First-principles data

HfO2:Mg (Pca2₁, 6.25% cation-site substitution, 3.12% of O sites vacant for charge balance), (111) layer, -2% biaxial strain, one quasi-random Hf30Mg2O62 structure, lowest polarization-inversion path found with no constraint on the path, 32 formula units by HSE06 on r2SCAN+rVV10 geometries → computed band gap (at the transition state) 5.96 eV
gas-phase dissociation Ti(NHMe)(NMe2)3 → Ti(NHMe)(NMe2)2 + NMe2 by PBE0-D3(BJ)//ωB97X-D3(BJ) (remark: not checked against measurements) → bond strength (BDE, 0 K) 3.22 eV
m-hafnia, Al_Hf-In_Hf pair, charge -1, spin 1/2, about C1 symmetry, nucleus: Hf with 7 O at 2.04 to 2.25 Å, 6.69 Å from the atom with the most spin by DFT-HSE06 (remark: this charge is never the stable one; the isotropic part lacks core polarization) → isotropic component of the ¹⁷⁷Hf hyperfine tensor 1.29 MHz, ¹⁷⁷Hf anisotropic hyperfine parameter b (A∥ = a + 2b) 0.19 MHz
zirconium nitride (ZrN) in Fm-3m, no. 225, (110) cleavage, for a stepped cleave in a cell measuring 4.59 by 6.49 Å by r2SCAN+rVV10 on r2SCAN geometries (remark: not checked against measurements; r2SCAN probably overstates the clean faces' magnetism) → relaxed work of separation W_sep for the lowest-energy structure found with r2SCAN (both surfaces combined) 5.11 J/m^2
reaction Ni(tmeda)Cl2* → Ni(CH3N(CH2)CH2CH2N(CH3)CH3)Cl2* + H* on Al/Ni-terminated NiAl(110) precovered with 7.3 CH3 per nm², 1.64 nm² cell, tmeda: tetramethylethylenediamine by RPBE//rev-vdW-DF2 (remark: may be bound too weakly, as this method favours another spin; further bonds break past the saddle) → transition-state destabilization relative to the clean surface, both energies referenced to the gas (positive = less stable) 0.79 eV
homogeneous gas-phase protolytic reaction between RuF5 and CH3OH producing Ru(CH3O)F4 and HF by transition-state theory with Eckart tunneling on r2SCAN-D4//ωB97X-D3(BJ) (remark: the same calculation in ωB97M-V missed its lab check on rates; in ωB97M-V at 300 °C it's limited by collisions, so only an upper bound; overstated, as the saddle lies below the reactants) → log10(k_∞/cm³ molecule⁻¹ s⁻¹) at 100 °C -9.4, log10(k_∞/cm³ molecule⁻¹ s⁻¹) at 200 °C -9.3, log10(k_∞/cm³ molecule⁻¹ s⁻¹) at 300 °C -9.3, log10(k_∞/cm³ molecule⁻¹ s⁻¹) at 400 °C -9.2
In at the (11-21)[1-100] symmetric tilt grain boundary in hcp Ru, most stable site, one solute atom per 0.84 nm² by DFT-r2SCAN → nearest Ru neighbour distance from the In solute 2.63 Å, net Bader charge of the In solute 0.57 e, indium solute atomic volume from Voronoi analysis 14.9 Å³
non-crystalline HfO2 layer over a non-crystalline Al2O3 underlayer, O atom (bonded to 4 Al at 1.81 to 2.04 Å; 4.4 Å from the defect's centre; 4.1 Å into the amorphous Al2O3 from the interface) at an O vacancy (charge +2; 3.1 Å into the amorphous Al2O3 from the interface) in a stack by PBEsol ΔSCF on HSE06 geometries (remark: atoms' shifts narrowly missed their lab check; one small model of the interface; atoms move off their sites; the defect has rebonded away from its first site) → O 1s core-level shift relative to the same atom in the defect-free structure 1.25 eV, ΔE_B^initial(O 1s) vs. the same atom without the defect 1.43 eV, contribution of final-state screening to the oxygen 1s XPS shift compared with the same atom without the defect -0.18 eV
h-boron nitride, point defect Mg_B, overall spin moment 1 μB when the defect charge is 0, 0 μB when it is -1 by DFT-r2SCAN (remark: it has rearranged away from the named sites) → ΔQ (0/-1) 2.37 amu^½ Å, peak atomic displacement for the 0/-1 charge-state pair 0.41 Å
the gas-phase dissociation MnCp(CO)(NH3)⁺ → MnCp(CO)⁺ + NH3 by ωB97M-V//ωB97X-D3(BJ) (remark: not checked against measurements; a ground state's spin is unsure) → energy change on dissociation at 0 K 1.37 eV
isolated In atom on suspended defect-free single-layer 2H-WSe2, strained 2% biaxially in tension by RPBE on r2SCAN+rVV10 geometries (remark: not checked against measurements) → cross-layer diffusion barrier starting at the landing site 4.85 eV
ZnF2(110) with one added ZnF2 unit, ligand transfer F* + SiHCl(CH3)2 → Cl* + SiHF(CH3)2, which hands Cl to the added Zn atom (originally bonded to 5 F), 1.65 nm² cell by HSE06-D3(BJ)//r2SCAN+rVV10 (remark: not checked against measurements) → E_ads of the reactant prior to reaction (more negative = stronger binding) -1.06 eV, energy of reaction from the isolated reactants to the adsorbed products, without desorption -1.54 eV, reaction energy ΔE = E(separated products) − E(separated reactants), lowest-energy surface structure found -0.83 eV
SiH3Cl* on TaSi2(10-12) (Si-terminated) with 6.5 I per nm² pre-adsorbed, lateral cell area: 1.53 nm² by optB88-vdW//rev-vdW-DF2 (remark: the same calculation in rev-vdW-DF2 missed its lab check on clean surfaces; the surface itself rearranges; an adsorbed state may be short-lived) → adsorption energy (negative values indicate binding) -0.34 eV
a-GaZnO (Ga:Zn = 1:2), Ga atom (with a share of the trapped electrons; neighbours O at 1.89, 2.01 and 2.04 Å; nearest metal Zn at 2.61 Å; 1.65 Å from the defect) at an O vacancy holding one H (charge -1; as H on metal; the missing O was bonded to 1 Ga and 3 Zn; nearest metals Ga at 1.7 Å, Zn at 1.9 Å, Zn at 2.1 Å, Zn at 2.3 Å and Ga at 3.5 Å) by DFT-r2SCAN (remark: a learned potential made the glass; metals trap two of the electrons, and in HSE06 such forms are almost never as stable as charge +1) → n_s(defect) − n_s(no defect) within the same atom's sphere 0.14
amorphous SiO2 with 4.1 OH per nm², band of the antisymmetric C-H stretch of CH3 bonded to C (mixed with the antisymmetric C-H stretch of CH3 bonded to N; 3 modes per cell) at the reacting site before the step (O)2Hf(NEtMe)2* + H2O → (O)2Hf(NEtMe)(OH)* + HNEtMe (earlier: Hf(NEtMe)4 binds at O-H and loses NEtMe as HNEtMe, then the grafted group loses NEtMe as HNEtMe to another O-H), 1.5 nm² cell by r2SCAN+rVV10 (remark: such values missed their lab check in r2SCAN+rVV10; one small patch, and a learned potential made the glass) → harmonic vibrational frequency (intensity-weighted average) 3106 cm⁻¹, anharmonicity-corrected wavenumber (Morse model) 2979 cm⁻¹, harmonic band position after H → D exchange 2299 cm⁻¹
H interstitial close to the Si(111)/Si3N4 interface, interface 2, 0.8 Å deep in a-Si3N4, charge +1 with 1 N neighbours, charge -1 with 1 Si neighbours, Fermi energy at the silicon valence-band top, H2-molecule reservoir by DFT-HSE06 (remark: one site in one model; the H stays a proton, with its electrons on the stack's own atoms; not checked against measurements) → formation energy of the 0 charge state 0.45 eV
individual Mg adatom on the (2×1) reconstruction of Ge(100) with all dimer atoms singly H-terminated by transition-state theory on HSE06//r2SCAN+rVV10 with r2SCAN+rVV10's prefactor (remark: the same calculation in r2SCAN+rVV10 missed its lab check on barriers) → hop frequency per pathway in the easiest direction at 25 °C 1e+11 s⁻¹
amorphous Ga2O3, O atom (bonded to 3 Ga; 3.49 Å from the defect) (the higher in coupling of 2 such) at interstitial H (charge -1; as H on metal; nearest metals Ga at 1.7 Å, Ga at 1.9 Å, Ga at 2.8 Å, Ga at 3.2 Å and Ga at 3.3 Å) by LAK on r2SCAN geometries (remark: such values missed their lab check; a learned potential made the glass; usually not the lowest form at this charge) → ¹⁷O NMR quadrupolar coupling parameter C_Q 5.01 MHz
amorphous In-Ga-Zn oxide (In:Ga:Zn = 1:1:2), Zn atom (bonded to 5 O; 3.77 Å from the defect) at interstitial H (charge -1; as H on metal; nearest metals Zn at 1.6 Å, Zn at 1.9 Å, Ga at 2.5 Å, Zn at 2.6 Å and Ga at 3.0 Å) by LAK on r2SCAN geometries (remark: such values missed their lab check; a learned potential made the glass; usually not the lowest form at this charge; the sign means little, as η is near 1) → electric quadrupole interaction constant C_Q(⁶⁷Zn) -12.3 MHz
Al–Gd co-doped polar o-phase Hf0.5Zr0.5O2 (Pca2_1) with Al on 3.12% and Gd on 3.12% of cation sites, compensated by vacancies on 1.56% of O sites, cell and ions relaxed to zero stress, single Hf15Zr15AlGdO63 SQS cell, single-domain state, 1 along the long axis, 3 along P measured from the fluorite phase by r2SCAN+rVV10 (remark: not checked against measurements) → elastic modulus C11 348 GPa, elastic modulus C22 387 GPa, elastic modulus C33 385 GPa, elastic modulus C23 129 GPa, elastic modulus C13 106 GPa, elastic modulus C12 138 GPa
SiO2/Si0.75Ge0.25(001) strained to Si, Ge atom (bonded to 3 Si at 2.39 to 2.47 Å; 2.0 Å from the defect's centre; 6.6 Å into the Si0.75Ge0.25 from the interface) at a Ge vacancy (charge -1; spin moment 1 μB; 7.7 Å into the Si0.75Ge0.25 from the interface) in a stack by HSE06 ΔSCF (remark: atoms' shifts narrowly missed their lab check; one small model of the interface; the alloy is an ordered stand-in; the mean of any spin-split line) → E_B(Ge 2p) − ⟨E_B⟩(Ge 2p inside defect-free Si0.75Ge0.25) -0.75 eV
aqueous cleavage of the Ge-Si bond of GeH2-Si on an edge of a ten-atom cage cut from silicon and capped with H, as on a (100) face, with Si elsewhere (a cluster model of SiGe) by HF2⁻, 3 extra explicit H2O, [etchant] = 1 M, direct route, no adduct by ωB97M-V/SMD//B3LYP-D4 (remark: this method missed its lab check) → electronic energy of the reactant complex relative to the isolated reactants -25.0 kJ/mol, electronic energy of the transition state with respect to the isolated reactants, Ge-F bond forming while Ge-Si breaks with a single H transfer 116.0 kJ/mol, electronic energy of the post-reactive complex measured from the reactants at infinite separation -21.2 kJ/mol
cubic boron arsenide in F-43m, no. 216, C_As-Si_B pair, lowest-energy configuration for each charge state by DD-r2SCAN (remark: not checked against measurements) → lowest principal value of the force dipole tensor at defect charge q = 0 (positive when it dilates the crystal) -4.8 eV, intermediate eigenvalue of the elastic dipole tensor in charge state 0 (positive for lattice expansion) -4.8 eV, highest principal component of the elastic dipole tensor, P_max (charge state 0, positive for expansion of the host) -3.3 eV
bixbyite (Ia-3) Y2O3 with a hydroxylated (111) face carrying bridging OH at an areal density of 3.1 nm⁻², C atom (in C2H5O; bonded to 2 H, O and C) of reacted EtOH (split into C2H5O (on Y) and H (on O)), θ = 0.52 nm⁻² by HSE06 ΔSCF on r2SCAN+rVV10 geometries (remark: not checked against measurements; other products may be lower) → C 1s binding energy shift relative to the C bonded to 2 H, O and C in ethanol vapor -2.16 eV
zinc-blende CdTe in F-43m, Cl on Te's site next to a vacancy of Cd, in its lowest form at each charge by DFT-HSE06 (remark: not checked against measurements) → formation energy change ΔE_form at the VBM for defect charge -1 and a -1.5% hydrostatic change in cell volume -117 meV, formation energy change ΔE_form at the VBM for defect charge -1 and a +1.5% hydrostatic change in cell volume 94 meV, strain-induced change in formation energy of the defect in charge state -1 with the Fermi level at the valence band maximum, most favourable orientation, (001) biaxial strain of -2% -179 meV, strain-induced change in formation energy of the defect in charge state -1 with the Fermi level at the valence band maximum, most favourable orientation, (001) biaxial strain of +2% -16 meV, ΔE_form (-1% strain, uniaxial stress ∥ [110], q = -1, E_F at VBM, most stable orientation) -75 meV, ΔE_form (+1% strain, uniaxial stress ∥ [110], q = -1, E_F at VBM, most stable orientation) -10 meV
MgO in the rock-salt structure with Be occupying 4 of the 16 Mg sites in the cell, one quasi-random cell, (001) film clamped to the lattice of NbN, space group P1, pseudocubic axes a ≤ b by DFT (LDA) (remark: not checked against measurements; the rock-salt cell is far from its ideal form; the film keeps a shear from its dopants' order; includes local shifts around the defects) → ionic contribution to the polarization based on formal charges 4.8 μC cm⁻²
gallium on the silicon site near the interface of a-SiO2 on a-InGaZnO4, distance to interface 2 = 0.3 Å, in a-SiO2, O coordination number 4 by DFT-HSE06 (remark: one site in one model; shallow levels aren't counted) → equilibrium trap charge state with E_F at E_v of a-InGaZnO4 1 e, stable charge state with the Fermi level at the conduction band minimum of a-InGaZnO4 -1 e
GaSb (F-43m) with Ge on 1.56% of the Sb sites (2.7×10²⁰ cm⁻³), periodic array of neutral dopants, at the undoped r2SCAN+rVV10 lattice, no spin-orbit coupling by DFT-r2SCAN (remark: the same calculation in HSE06 missed its lab check) → ΔE_BM (pristine host, rigid-band model, equal hole density) 0.307 eV, optical effective mass of the undoped host at the same hole concentration in the rigid-band approximation 0.304 m₀, unscreened plasma energy of the undoped host in the rigid-band approximation at the same hole concentration 1.12 eV
reaction Ti(N(CH3)2)2Cl2* → Ti(CH3NCH2)(N(CH3)2)Cl2* + H* on Si-terminated C54-TiSi2(111) precovered with 3.7 N(CH3)2 per nm², lateral cell area: 1.36 nm² by harmonic transition-state theory on optB88-vdW//rev-vdW-DF2 (remark: the same calculation in rev-vdW-DF2 missed its lab check on clean surfaces' barriers; may be too fast, as any rise to the separated fragments isn't counted) → log10(k_1/s⁻¹), forward step, T = 200 °C -2.9, log10(k_1/s⁻¹), forward step, T = 300 °C -0.3, log10(k_1/s⁻¹), forward step, T = 400 °C 1.6, log₁₀ of the reaction probability per gas-surface collision at 300 °C, without blocking by the layer -12.2
4H-silicon carbide, point defect Be_C, 4H polytype, charge -2, on the C site with 4 Si at 1.89 Å, atom: Si with 3 C at 1.91 to 1.92 Å and 1 Be at 1.95 Å, 1.9 Å from the defect by HSE06 ΔSCF on r2SCAN geometries (remark: such values missed their lab check; metastable, as the same atoms form a lower defect; the frozen core may make Si's shifts 10 to 20% too large) → Si 2p XPS chemical shift vs. the equivalent site in the defect-free crystal -2.25 eV, Si 2p BE shift referenced to the mean over Si sites in the pristine host -2.23 eV
diamond cubic silicon in Fd-3m, no. 227, S_Si-O_i pair, lowest-energy configuration for each charge state by DFT-HSE06 → relaxation volume in charge state 0 4.0 Å³, lowest (most negative or least positive) strain derivative of the formation energy among defect orientations, (001) biaxial tension, q = 0 -114 meV/%, upper bound over defect orientations of the formation energy change per unit tensile biaxial strain in the (001) plane, defect charge 0 136 meV/%, rate of change of the formation energy with uniaxial-stress tensile strain along [110], q = 0, lowest value over orientations -84 meV/%, maximum ∂E_form/∂ε over orientations, uniaxial tension along [110] with lateral relaxation, charge state 0 109 meV/%
shorted metal-ferroelectric-metal structure of Pca2_1 ZrO2(001) with Mo(110) as top and bottom electrodes, 8 cation planes thick, bcc Mo strained to fit the film, abrupt single-domain model, polarization counted from cubic fluorite, with 1/2 O removed and 1/2 F added for each outermost cation at its top interface, polarized away from the top interface by PBEsol with a finer k-mesh on r2SCAN+rVV10 geometries (remark: the same calculation in HSE06 missed its lab check) → electron barrier Φ_e at the interface with negative bound polarization charge 1.18 eV, electron injection barrier at the electrode to which the polarization points 1.22 eV, Φ_p (P pointing away from the interface) 2.67 eV, Schottky barrier for holes Φ_Bp (P toward the contact) 2.63 eV